Calculated properties

| Compound | Space group | System | Method | Remark | Result | experiment |
|---|---|---|---|---|---|---|
| single Ta atom on freestanding pristine monolayer 1H-NbS2 | - | - | rev-vdW-DF2 | not checked against measurements | barrier to pass through the sheet from where it lands 2.15 eV | - |
| gaseous Zr(NEtMe)2⁺ | - | doublet, rearranged, cation of: bis(ethylmethylamido)zirconium | ωB97X-D3(BJ) | - | Hirshfeld charge on the Zr atom 0.65 e; Hirshfeld spin population on the Zr atom 0.93 | - |
| α-cristobalite SiO2(101) with 4.9 single silanols per nm² | - | Br atom (bonded to Hf; accepting an H bond from O; one of 4 alike) of intact adsorbed HfBr4, coverage 0.61 per nm² | PBEsol ΔSCF on r²SCAN+rVV10 geometries | its lab check passed, but had no case like this | core-level Br 3d5/2 binding energy (from the vacuum level of the adsorbate-free surface, calibrated to one measured line) 74.54 eV | - |
| ordered Ge0.25Si0.75 | P-4m2 | substitutional Re on the Ge site, ordered alloy, chemical potentials referenced to the elemental phases | HSE | a hybrid suits this metal reservoir poorly; not checked against measurements | formation energy with Fermi level in mid gap 2.81 eV; most stable charge with Fermi level in mid gap -1 e; formation energy with Fermi level at valence band top (charge 0) 2.93 eV; formation energy with Fermi level at valence band top (charge -1) 3.27 eV | - |
| ZrSi2 | Cmcm | Zr monovacancy | PBEsol + dilute-defect thermodynamics | the same calculation in r2SCAN missed its lab check on diffusion in compounds | effective (Arrhenius) formation energy at 300 °C (stoichiometric crystal) 1.26 eV; effective (Arrhenius) formation energy at 300 °C (0.2 at.% excess Si) 0.06 eV; effective (Arrhenius) formation energy at 300 °C (0.2 at.% excess Zr) 3.78 eV | - |
| reaction Co(iPr-amd)2* → Co(CH3CH(CH2)NC(CH3)NCH(CH3)CH3)(iPr-amd)* + H* on Al/Co-terminated CoAl(110) | - | iPr-amd: N,N'-diisopropylacetamidinate | harmonic transition-state theory on optB88-vdW//rev-vdW-DF2 | the same calculation in rev-vdW-DF2 missed its lab check on barriers; the program warned about an electronic state | log10 of the forward rate constant in s⁻¹ (200 °C) 2.6; log10 of the forward rate constant in s⁻¹ (300 °C) 3.9; log10 of the forward rate constant in s⁻¹ (400 °C) 4.8 | - |
| β-Si3N4 | P63/m | Rh on Si's site, net spin 0 μB at charge -3 and 1 μB at charge -4 | HISS | one charge is never the lowest (negative U); the spin is unsure; an unsure charge correction; such values missed their lab check | emission width at 0 K (hole capture at charge -4) 0.55 eV | - |
| gaseous bis(tert-butylimido)bis(dimethylamido)tungsten (W(NtBu)2(NMe2)2) | - | C atom (bonded to N and 3 C; one of 2 alike), isolated molecule | HSE06 ΔSCF on r²SCAN+rVV10 geometries | its lab check passed, but lacked some of these elements | core-level C 1s binding energy (from the vacuum level, calibrated to one measured line) 291.08 eV; core-level C 1s binding-energy shift (relative to C bonded to 4 H in gaseous CH4) 0.24 eV | - |
| In at the coincidence interface of Cu(111) with Ta-terminated WC-type TaN(0001) | - | substituting for Cu 1.1 Å from the interface plane, one solute atom per 0.66 nm², matched at 4:3 surface cells, rotated by 30°, TaN strained by -0.6% and -0.6% | r²SCAN | not checked against measurements; an idealized interface, with no sites tried inside the TaN | segregation energy from a substitutional site in bulk Cu (negative if bound) 0.07 eV | - |
| prereaction complex for the ligand exchange RuF5(g) + AlCl3(g) → RuClF4(g) + AlCl2F(g) | - | quartet state | ωB97X-D3(BJ) | spin-contaminated | entropy at 298 K and 1 bar relative to the separated reactants -149.1 J/(mol K); F-Al distance (additional bond between the two reactants) 1.88 Å; F-Al Mayer bond order (additional bond between the two reactants) 0.51; total Hirshfeld charge on the first reactant's atoms -0.12 e; net spin population on the first reactant's atoms 3.98 | - |
| neutral Br atom interacting with a neutral Pd atom in vacuum | - | lowest-energy state found, with respect to the isolated atoms | scalar-relativistic MP2 | not checked against measurements | interaction energy (1.8 Å apart) 1.537 eV; interaction energy (2 Å apart) -1.116 eV; interaction energy (2.2 Å apart) -1.995 eV | - |
| diamond (C) | - | substitutional Hf impurity, N_defect = 1E+20 cm-3, zero defect charge | r²SCAN + T-matrix and Boltzmann transport | this method missed its lab check | mean phonon-defect scattering rate from the mass change alone (4 THz) 24 ns⁻¹; mean phonon-defect scattering rate from the mass change alone (6 THz) 1300 ns⁻¹; mean phonon-defect scattering rate from the mass change alone (8 THz) 260 ns⁻¹; mean phonon-defect scattering rate from the mass change alone (12 THz) 76 ns⁻¹; mean phonon-defect scattering rate from the mass change alone (16 THz) 54 ns⁻¹; mean phonon-defect scattering rate from the mass change alone (24 THz) 76 ns⁻¹ | - |
| PSG with a 1:8 P:Si atomic ratio (modeled as Si32P4O74) | - | one Ar atom, at rest in the deepest energy well of a single cell, centered 3.26 Å from the closest atom of the undisturbed matrix, with a closest contact of 3.27 Å between Ar and O | r²SCAN+rVV10 | the glass is a bond-switching model | Bader charge of Ar 0.00 e; largest displacement of an atom of the glass 0.02 Å; strain energy of the glass 0.00 eV | - |
| rutile TiO2 with 1 Sn for Ti in 8 formula units | - | (110) film at +2% biaxial strain, space group Cm | GGA-PBEsol | not checked against measurements | calculated band gap 1.9 eV | - |
| InAs | F-43m | - | RPBE | - | lattice constant a 6.255 Å | a = 6.06 Å (cubic) |
| gaseous MoCl(OMe) | - | name: chloro(methoxo)molybdenum | binary-encounter-Bethe (BEB) theory on Hartree-Fock orbitals with an ωB97M-V threshold | not checked against measurements; Hartree-Fock's electronic state may differ from DFT's | total electron-impact ionization cross section at 50 eV 11.5 Å²; total electron-impact ionization cross section at 70 eV 12.3 Å²; total electron-impact ionization cross section at 100 eV 12.0 Å²; total electron-impact ionization cross section at 200 eV 9.69 Å²; total electron-impact ionization cross section at 500 eV 5.76 Å²; total electron-impact ionization cross section at 1000 eV 3.51 Å² | - |